revPBE predicts that Au9 Cd3 Pb1 Sn2 (R3, No. 146) (remark: doubtful: the cell and its end members may not have kept one structure) has an Au$_{3}$CdPb–Au$_{3}$CdSn mixing energy (P3m1 endmembers as reference) of -0.917 meV per atom.